With PBEsol, we obtain for NiMn₃Fe₂ in C2/m (on the lattice of Fe2Pd3Ni) a lowest zone-centre optic mode frequency (negative when imaginary) of 79.72 cm⁻¹. Calculations on CuCoTa₁₀ in C2/m with MACE-MPA-0 (machine-learned potential) yield an isotropic shear modulus μ (Hill approximation) of 50.24 GPa, an E_Hill of 138.7 GPa, a highest phonon frequency at q = 0 for the cell used in the calculation of 160.3 cm⁻¹, a formation energy referenced to the Cmmm phases of Ta₅Cu and Ta₅Co of 0.468 meV atom⁻¹, a ν (Hill average) of 0.381 and a longitudinal wave speed cL in a polycrystal of 4.076 km/s. Calculations on SnZrY in P4/nmm with r2SCAN yield a formation enthalpy of -0.72 eV per atom. Calculations on Pb₅S₄Se in R3̄m with HSE06 (remark: doubtful) yield an electron band mass of 0.16 m_0. Calculations on Ti₂N₂O in I4/mmm with HSE12s yield a theoretical Eg^dir of 2.328 eV. With DD-RSH-CAM, we obtain for ZnMgLi₂As₂ in P4̄m2 (1 + 1 superlattice) a theoretical band-gap energy of 1.84 eV. Calculations on Cu₄KP₃ in R3̄m with MACE-MPA-0 (machine-learned potential) (remark: without LO-TO splitting) yield a top zone-centre optical mode of 304 cm⁻¹. With vdW-DF2, we obtain for SrPdAuSi2 in I-4m2 an elastic constant C33 of 117.1 GPa, an elastic constant C44 of 34.48 GPa, a ν (Hill average) of 0.328, a longitudinal wave speed cL in a polycrystal of 3.869 km/s, an isotropic aggregate VS of 1.958 km/s and a Debye temperature from elastic wave velocities of 235.8 K.